First-principles data

With r2SCAN meta-GGA, we obtain for a neutral Hf monovacancy (12-fold site) in NiFeHf6 in C2/m (32-atom cell) a DOS within ~0.4 eV of EF of 0.945 states/eV per atom.
With r²SCAN+rVV10, we obtain for Fe substituting for Mo in Mo2C in P-31m (1 in 18) a DOS within ~0.4 eV of EF of 0.591 states/eV per atom, a spin polarization near the Fermi level of -3.76 %, a total spin moment per cell of 3.044 Bohr magnetons and a highest spin moment of any atom of 2.767 Bohr magnetons.
Calculations on Pt replacing Pd in Au2Pd3Ca in P6/mmm (11.1% Pt) with GGA-PBEsol yield a DOS within ~0.4 eV of EF of 0.561 states/eV per atom.
Calculations on Ga2CuPd3 in Ibam with HSE06 hybrid DFT yield a DOS within ~0.4 eV of EF of 0.213 states/eV per atom.
With r²SCAN+rVV10, we obtain for Se replacing P (site 3 of 4) in Ni3Hf4P8 in P-4m2 (12.5% Se) a DOS within ~0.4 eV of EF of 0.370 states/eV per atom.
With HSE06 hybrid DFT, we obtain for Ta replacing Hf in IrHfCa in P4/nmm (1 in 8) a DOS within ~0.4 eV of EF of 0.737 states/eV per atom.
Calculations on La3Se2S in P-3m1 with GGA-PBEsol yield a DOS within ~0.4 eV of EF of 0.578 states/eV per atom.
Calculations on CoPd in P21/m with BEEF-vdW yield a DOS within ~0.4 eV of EF of 1.059 states/eV per atom, a spin polarization near the Fermi level of -75.35 % and a highest spin moment of any atom of 1.906 Bohr magnetons. In the lab, CoPd (phase not stated) shows an ordered moment of 2 μB (for Co, neutron diffraction).
With r²SCAN+rVV10, we obtain for a neutral Si monovacancy in ZnZr2Si in Amm2 (28-atom cell) a DOS within ~0.4 eV of EF of 0.700 states/eV per atom.
With vdW-DF3-opt1, we obtain for neutral interstitial Sr in Pt3SrBa3 in R-3 (28-atom cell) a DOS within ~0.4 eV of EF of 0.495 states/eV per atom.
Calculations on vanadium replacing Sn (10-fold site) in Sn4AuNi2 in R-3m (1 in 16) with r2SCAN meta-GGA yield a DOS within ~0.4 eV of EF of 0.397 states/eV per atom, a spin polarization near the Fermi level of 12.32 %, a total spin moment per cell of 1.927 Bohr magnetons and a highest spin moment of any atom of 1.980 Bohr magnetons.
With BLYP, we obtain for ZrTiCu2Si4 in P4mm a DOS within ~0.4 eV of EF of 0.419 states/eV per atom.
With GAM, we obtain for Co replacing Fe in ZnFeY2C in P4/mmm (1 in 6) a DOS within ~0.4 eV of EF of 0.518 states/eV per atom.
Calculations on Ta replacing Sc in SnCo2Sc in Fm-3m (1 in 8) with SOGGA11 yield a DOS within ~0.4 eV of EF of 0.569 states/eV per atom, a spin polarization near the Fermi level of 20.62 %, a total spin moment per cell of 10.02 Bohr magnetons and a highest spin moment of any atom of 0.723 Bohr magnetons.
Calculations on Cd replacing W (6-fold site) in pentatungsten trisilicide in C2/c (1 in 20) with HSE06 hybrid DFT yield a DOS within ~0.4 eV of EF of 0.424 states/eV per atom.
Calculations on a neutral Al monovacancy in Al6Ti7 in R-3m (52-atom cell) with DFT-LDA yield a DOS within ~0.4 eV of EF of 0.909 states/eV per atom.
With r2SCAN meta-GGA, we obtain for C replacing N in V4N2PAs in P-6m2 (1 in 8) a DOS within ~0.4 eV of EF of 0.680 states/eV per atom.
Calculations on a neutral In monovacancy (site 6 of 6) in In3N2P in P3m1 (36-atom cell) with TM yield a DOS within ~0.4 eV of EF of 0.339 states/eV per atom.
Calculations on ordered YbNi2As1.5P0.5 in Amm2 with GAM yield a DOS within ~0.4 eV of EF of 0.506 states/eV per atom and a mixing enthalpy with respect to I4/mmm YbNi2P2 and I4/mmm YbNi2As2 of 2.749 meV per atom.
Calculations on Sb replacing Sn (site 2 of 3) in Sn4IrRh3Ba2 in P-4m2 (1 in 16) with HSE06 hybrid DFT yield a DOS within ~0.4 eV of EF of 0.472 states/eV per atom.
With r²SCAN+D3(BJ)-ATM+SOC, we obtain for Zr replacing Ti in SnZnTi2 in I4/mmm (1 in 18) a DOS within ~0.4 eV of EF of 0.702 states/eV per atom.
Calculations on Co3MgCa4S8 in Fmm2 with GGA-PBEsol yield a DOS within ~0.4 eV of EF of 0.507 states/eV per atom, a spin polarization near the Fermi level of -11.63 %, a highest spin moment of any atom of 0.538 Bohr magnetons and a mixing enthalpy with respect to Pmmn CaMgS2 and Pmmn CaCoS2 of 79.58 meV per atom.
Calculations on Bi replacing Sb in InHf6Sb in Pm-3 (1 in 4) with GGA-PBEsol yield a DOS within ~0.4 eV of EF of 1.068 states/eV per atom.
With GGA-PBEsol, we obtain for a neutral Cu monovacancy (next to 12 Cu) in Cu7Rh in Fm-3m (32-atom cell) (remark: doubtful: the k-mesh, or the interpolation on it, may be too coarse) a DOS within ~0.4 eV of EF of 0.521 states/eV per atom.